Simulation summary

| formula | case | functional | remark | overall barrier height excluding zero-point energy [eV] |
|---|---|---|---|---|
| near-surface diffusion of atomic N into the Ru(10-11) slab | the most weakly bound atom of an adsorbed layer of 10.6 N atoms/nm² (7 per cell), with the others left on the surface, from its most stable site on the surface to that up to 2.15 Å deep | r2SCAN+rVV10 on rescaled rev-vdW-DF2 geometries | not checked against measurements; metastable, as a structure with two adatoms bonded lies lower; the highest saddle may be that of a move along the surface | 1.50 |